Crystal	Space group	System	Theory	Remark	Result
Ag4Bi	Ccce	at 1 GPa	r2SCAN+rVV10	-	density of electronic states g(E) within roughly 0.2 eV on either side of the Fermi level 0.299 states/eV per atom
LiNiO2	P4/mmm	+0.75% biaxial strain in the (110) plane	DFT (PBE)	-	density of electronic states g(E) within roughly 0.2 eV on either side of the Fermi level 0.716 states/eV per atom; average electron speed at the Fermi level 3.419 10⁵ m/s; spin polarisation of the electronic states near the Fermi level -7.07 %; largest local spin magnetic moment μ_spin 0.096 μB; energy difference ΔE with respect to the unstrained lattice 0.852 meV per atom
PbSi3CGe3	Pmm2, no. 25	-1% biaxial strain in the (100) plane	revTPSS	-	density of electronic states g(E) within roughly 0.2 eV on either side of the Fermi level 0.221 states/eV per atom
Ni3CuAl4	R-3m, no. 166	+2% biaxial strain in the (0001) plane, other dimensions held	r2SCAN meta-GGA	-	density of electronic states g(E) within roughly 0.2 eV on either side of the Fermi level 0.335 states/eV per atom
ZnZr2NiIn	Cmmm, no. 65	at 5 GPa	DFT-LDA	-	density of electronic states g(E) within roughly 0.2 eV on either side of the Fermi level 0.572 states/eV per atom
Fe3CoPtNi	P3m1, no. 156	-1.5% biaxial strain in the (0001) plane	DFT (PBEsol)	-	density of electronic states g(E) within roughly 0.2 eV on either side of the Fermi level 1.057 states/eV per atom; spin polarisation of the electronic states near the Fermi level 0.75 %; largest local spin magnetic moment μ_spin 2.486 μB
AgCu2In	F-43m	at 8 GPa	r2SCAN meta-GGA	-	density of electronic states g(E) within roughly 0.2 eV on either side of the Fermi level 0.247 states/eV per atom; average electron speed at the Fermi level 13.65 10⁵ m/s
Sr2NbZrO6	I4/m, no. 87	-	DFT (PBEsol)	-	density of electronic states g(E) within roughly 0.2 eV on either side of the Fermi level 0.230 states/eV per atom
Au2Na	Fd-3m, no. 227	-	WC	-	density of electronic states g(E) within roughly 0.2 eV on either side of the Fermi level 0.234 states/eV per atom
InVTe3	P3m1, no. 156	-	DFT-LDA	-	density of electronic states g(E) within roughly 0.2 eV on either side of the Fermi level 0.692 states/eV per atom; spin polarisation of the electronic states near the Fermi level 92.97 %; largest local spin magnetic moment μ_spin 1.940 μB
CoAuSi2	Pmn21, no. 31	-1.2% uniaxial strain along [100]	DFT (PBEsol)	-	density of electronic states g(E) within roughly 0.2 eV on either side of the Fermi level 0.367 states/eV per atom
TiBiMn2O6	R3, no. 146	-	WC	-	density of electronic states g(E) within roughly 0.2 eV on either side of the Fermi level 0.414 states/eV per atom; spin polarisation of the electronic states near the Fermi level -99.99 %; largest local spin magnetic moment μ_spin 3.793 μB
MgLa2BiO6	R-3, no. 148	at 4 GPa	revPBE+D3(BJ)	-	density of electronic states g(E) within roughly 0.2 eV on either side of the Fermi level 0.438 states/eV per atom
Ti3VB4	Pm, no. 6	-	LAK	-	density of electronic states g(E) within roughly 0.2 eV on either side of the Fermi level 0.439 states/eV per atom
cubic Laves phase TiCo2	-	-	DFT-LDA	-	density of electronic states g(E) within roughly 0.2 eV on either side of the Fermi level 1.295 states/eV per atom
Mo2Re2ZnAl	Cm, no. 8	+3.6% biaxial strain in the (100) plane	r2SCAN meta-GGA	-	density of electronic states g(E) within roughly 0.2 eV on either side of the Fermi level 0.590 states/eV per atom
Hf6FeTeS	P-6	-	DFT-LDA	-	density of electronic states g(E) within roughly 0.2 eV on either side of the Fermi level 0.700 states/eV per atom
Co3Pd2Ni2	R3m, no. 160	+1.6% biaxial strain in the (0001) plane	DFT (PBE)	-	density of electronic states g(E) within roughly 0.2 eV on either side of the Fermi level 1.358 states/eV per atom; spin polarisation of the electronic states near the Fermi level -74.15 %; largest local spin magnetic moment μ_spin 1.875 μB; energy difference ΔE with respect to the unstrained lattice 7.280 meV per atom; average in-plane stress (tensile positive) 5.579 GPa
L12 Ni3Si	-	on the lattice of Ni3Ge	DFT (PBEsol)	doubtful	density of electronic states g(E) within roughly 0.2 eV on either side of the Fermi level 0.511 states/eV per atom
CuAu3	Pm-3m	-	r2SCAN meta-GGA	doubtful	density of electronic states g(E) within roughly 0.2 eV on either side of the Fermi level 0.244 states/eV per atom
TiSnTe4	P2/m, no. 10	at 4 GPa	DFT (PBE)	-	density of electronic states g(E) within roughly 0.2 eV on either side of the Fermi level 0.516 states/eV per atom
MoZrN2	P-6m2	-	DFT (PBEsol)	-	density of electronic states g(E) within roughly 0.2 eV on either side of the Fermi level 0.513 states/eV per atom; Hill shear modulus 138.3 GPa; polycrystalline Young's modulus (Hill) 360.3 GPa; elastic stiffness constant C11 491.1 GPa; elastic stiffness constant C12 197.2 GPa; elastic stiffness constant C13 232.2 GPa
In2PBi	R3m, no. 160	-1.6% uniaxial strain along [11-20]	DFT (PBEsol)	-	density of electronic states g(E) within roughly 0.2 eV on either side of the Fermi level 0.168 states/eV per atom; average electron speed at the Fermi level 3.993 10⁵ m/s; energy difference ΔE with respect to the unstrained lattice 0.966 meV per atom; tension-positive uniaxial stress -0.633 GPa
TaAs	P-6m2, no. 187	-	DFT (PBE)	-	density of electronic states g(E) within roughly 0.2 eV on either side of the Fermi level 0.140 states/eV per atom